- KFeSSe (P2), neutral Fe vacancy (site 1 of 2), 32-atom cell: r2SCAN+rVV10 cell spin magnetic moment 2 Bohr magnetons, maximum local spin moment 3.356 Bohr magnetons
- rhombohedral V2CrGaO6 (R3), Mn on the vanadium site (site 1 of 2), 1 of 8 replaced: r2SCAN meta-GGA substitution energy E_sub 1.30 eV
- monoclinic Pd6ZnIn5 (C2/m): HSE06 hybrid DFT electronic density of states near the Fermi level (within about 0.4 eV) 0.273 states/eV per atom
- orthorhombic Li5NBr2 (Immm), neutral N-on-Br antisite, 40 atoms per supercell: r2SCAN+D3(BJ)-ATM cell spin magnetic moment 2 Bohr magnetons, maximum local spin moment 0.721 Bohr magnetons
- monoclinic Sn3GeSe4 (P2/c), (110)-oriented surface, t_film = 10.5 Å: HSE06 hybrid DFT EA 3.48 eV
- orthorhombic Ru3NiAl4 (Pmmm), Co on the Ni site, 16.7% Co doping: r2SCAN meta-GGA lattice constant a 3.003 Å, lattice parameter b 4.143 Å, unit-cell parameter c 8.298 Å, mean dopant–neighbour distance over the 14 closest atoms 2.701 Å, volumetric strain based on volume per atom -0.102 %
- orthorhombic ZrAgZnSn (Pmmm): r2SCAN+SOC electronic density of states near the Fermi level (within about 0.4 eV) 0.338 states/eV per atom
- Sr2Ag4ZnAl3 (P-4m2), Ge substituting for Al (4-fold site), 1 in 12: vdW-DF2 electronic density of states near the Fermi level (within about 0.4 eV) 0.523 states/eV per atom
- trigonal SrRh2O6 (P-31m), (11-20)-oriented surface, t_film = 5.2 Å: r2SCAN+D3(BJ)-ATM (remark: doubtful: it includes the strain energy of another functional's geometry) surface energy σ 1.09 J m-2
- trigonal Cs2PdTeO6 (P-3m1), (11-20)-oriented surface, t_film = 12.8 Å: r2SCAN meta-GGA EA 4.24 eV
- ZrRu2Sn (P4/mmm), neutral Ru vacancy, 32-atom cell, from the pure elements: r2SCAN+SOC formation enthalpy 1.46 eV
- tetragonal TiMo5Al2 (P-4m2), neutral Al-on-Ti antisite, 32 atoms per supercell: HSE06 hybrid DFT electronic density of states near the Fermi level (within about 0.4 eV) 0.418 states/eV per atom
- BaNiGa3 (I4mm), (100) surface, 6.6 Å film: DFT (PBEsol) electronic density of states near the Fermi level (within about 0.2 eV) 0.729 states/eV per atom
- tetragonal CsLiCdTe2 (I-4m2), Rb on the Cs site, 1 of 9 replaced: vdW-DF2 (remark: doubtful: it includes the strain energy of another functional's geometry) substitution energy E_sub 0.19 eV
- tetragonal RaAgSF (P4/nmm), (100)-oriented surface, t_film = 4.3 Å: HISS+SOC calculated E_g 2.29 eV
- tetragonal VNi2Al (P4/mmm), (110)-oriented surface, t_film = 3.7 Å: r2SCAN meta-GGA spin polarization ratio near the Fermi energy 15.92 %, maximum local spin moment 1.382 Bohr magnetons
- hexagonal AuAg5 (P-62m), (10-10)-oriented surface, t_film = 4.3 Å: r2SCAN meta-GGA (remark: doubtful) WF 4.42 eV
- hexagonal Hf3Co2Au3 (P-62m): DFT (PBEsol) compression modulus 174 GPa
- trigonal Mg3CdZn4S8 (P3m1): AM05 calculated widest DOS gap near the Fermi level E_F 1.921 eV, calculated occupied-unoccupied gap 1.921 eV
- monoclinic HfSnS2Te2 (Cm), neutral Sn vacancy defect (next to 4 S and 2 Te), 36-atom cell, chemical potentials of the pure elements: DFT (PBEsol) (remark: doubtful: a reported test of magnetic order or of stability may not show what is said of it) formation enthalpy 1.93 eV
- Nb4Te7S (P3m1): vdW-DF3-opt2 calculated E_g 0.00 eV
- rhombohedral MoCo3Si4 (R3), Ga on the Si site (next to 6 Co, 1 Mo and 6 Si), 1 of 16 replaced: r2SCAN+SOC (remark: doubtful: it includes the strain energy of another functional's geometry) substitution energy E_sub 0.59 eV
- ScRhGa5 (P4/mmm): DFT (PBEsol) electronic density of states near the Fermi level (within about 0.4 eV) 0.303 states/eV per atom
- hexagonal Ti2Ge (P-62m), (10-10)-oriented surface, t_film = 6.0 Å: HSE06 hybrid DFT calculated E_g 0.00 eV
- L12 MnPt3: DFT-LDA electronic density of states near the Fermi level (within about 0.4 eV) 0.879 states/eV per atom, maximum local spin moment 3.657 Bohr magnetons [measured: ordered moment = 3.6 μB (Cu3Au type, for Mn, 77 K, atomically ordered)]
- orthorhombic BaCoO3 (Cmcm), (100)-oriented surface, t_film = 11.4 Å: HSE06 hybrid DFT (remark: doubtful: it includes the strain energy of another functional's geometry) surface energy σ 0.61 J m-2
- tetragonal AgBiF4 (I41md), (110)-oriented surface, t_film = 10.8 Å: DFT (PBEsol) ionization potential (IP) 6.65 eV
- orthorhombic LaTaN2O (Pmc21): DD-PBE0 calculated widest DOS gap near the Fermi level E_F 2.022 eV, calculated occupied-unoccupied gap 2.022 eV [measured: LaTaN2O (phase not stated): optical gap = 2.0 eV (powder, diffuse reflectance onset)]
- Ti4Nb3Pt2 (P-3m1): PET-OMat-S (machine-learned potential) V/N 16.4 Å^3/atom
- rhombohedral MoCu5 (R32): EAM (force field) V/N 12.8 Å^3/atom
- triclinic Ga6AsP4Sb (P1): DFT (PBEsol) formation energy from the elements -0.20 eV atom⁻¹
- rhombohedral LaGaO3, vanadium on the La site, 1 of 6 replaced: PBE0 calculated occupied-unoccupied gap 4.035 eV, cell spin magnetic moment 2 Bohr magnetons, maximum local spin moment 1.618 Bohr magnetons